First-principles data

crystal & case & theory & remark & result \\
\hline
gaseous NHEt & name: ethylaminyl radical & ωB97M-V//ωB97X-D3(BJ) & not checked against measurements; spin-contaminated & VIE 10.14 eV \\
Hf0.5Zr0.5O2-on-SiO2 dielectric stack on the (001) surface of silicon & mean line of the regular Si atoms inside the amorphous SiO2 on the channel's lower face in a stack & r2SCAN ΔSCF on HSE06 geometries & one small model of the interface; the frozen core made Si's shifts 12% too large in test molecules; includes this model's interface dipole & Si 2p core-electron binding energy shift (ΔCEBE), with the average inside the silicon set to zero 4.01 eV \\
W(110) bearing 3.5 terrace Cl per nm² & etch step *WOCl + *Cl → WOCl2(g) (the W is an adatom, and takes Cl from the terrace), 1.13 nm² cell & r2SCAN+rVV10 & not checked against measurements & activation energy Ea 1.13 eV; ETS − E_intermediate for the reverse step 0.03 eV \\
single W-for-Mo substitution 1.2 Å deep in the Si-terminated (10-11) slab of hexagonal MoSi2 & - & rev-vdW-DF2 & - & height h of W above the top atoms of the bare surface -1.20 angstrom; distance of W from the ideal lattice position 0.00 angstrom; closest tungsten–silicon contact distance 2.49 angstrom; net charge on tungsten (Bader partitioning) 0.13 e; Δr_max (host atoms) 0.02 angstrom \\